DFT results

Calculations on oxygen interstitial near the heterointerface of an amorphous ZrO₂ film on amorphous Al₂O₃ (0.2 Å into amorphous Al₂O₃ from interface 2, bonded to 1 Al + 1 O + 2 Zr at charge 0 and to 1 Al + 2 Zr at charge -2) with HSE06 (remark: one site in one model; a metastable level; this method missed its lab check) yield an ε(0/-1) − E_VBM, a-ZrO₂ of 2.43 eV, a CTL (0/-1) depth below the a-ZrO₂ CBM of 2.64 eV, an ε(0/-1) − E_VBM, a-Al₂O₃ of 2.04 eV and a CTL (0/-1) depth below the a-Al₂O₃ CBM of 3.40 eV.
Calculations on vacant O site near the boundary between non-crystalline ZrO₂ and non-crystalline SiO₂ (z = 1.3 Å into a-ZrO₂ (z = 0 at interface 2), bonding neighbors: 3 Zr) with HISS (remark: one site in one model; a metastable level in HSE06; the same calculation in HSE06 missed its lab check) yield an ε(+1/0) − E_VBM, a-ZrO₂ of 4.45 eV.